Computed values

4H-SiC (P63mc), Zn on Si's site, 4H polytype, charge +1, spin 3/2, on the hexagonal site of Si, about C3v symmetry, nucleus: Si with 4 C at 1.87 to 1.88 Å, 1.87 Å from the atom with the most spin, mean of 3 alike by hybrid DFT (HSE06) (remark: the isotropic part lacks core polarization) → ²⁹Si isotropic hyperfine coupling constant 6.91 MHz, ²⁹Si anisotropic HFCC A_aniso (A∥ = A_iso + 2A_aniso) -0.43 MHz
Si-I, Mn_Si center, charge 0, spin 3/2, about C3v symmetry, nucleus: Si with 4 Si at 2.34 to 2.36 Å, 5.92 Å from the atom with the most spin, mean of 3 alike by PBEsol on HSE06 geometries (remark: may be spin-contaminated; the isotropic part lacks core polarization) → ²⁹Si isotropic hyperfine coupling constant -4.95 MHz, ²⁹Si anisotropic HFCC A_aniso (A∥ = A_iso + 2A_aniso) -0.64 MHz
α-quartz SiO2 (P3221, No. 154), Mg_Si–C_O center, charge 0, spin 1, about C1 symmetry, nucleus: Si with 3 O at 1.62 Å and 1 C at 1.84 Å, 1.84 Å from the atom with the most spin by hybrid DFT (HSE06) (remark: the ground state is unsure; the isotropic part lacks core polarization) → ²⁹Si isotropic hyperfine coupling constant -19.0 MHz, ²⁹Si anisotropic HFCC A_aniso (A∥ = A_iso + 2A_aniso) -3.49 MHz
β-Si3N4, V_Si center, charge 0, spin 1, about Cs symmetry, nucleus: Si with 4 N at 1.70 to 1.74 Å, 1.7 Å from the atom with the most spin, mean of 2 alike by r²SCAN on HSE06 geometries (remark: the isotropic part lacks core polarization) → ²⁹Si isotropic hyperfine coupling constant 16.1 MHz, ²⁹Si anisotropic HFCC A_aniso (A∥ = A_iso + 2A_aniso) -0.39 MHz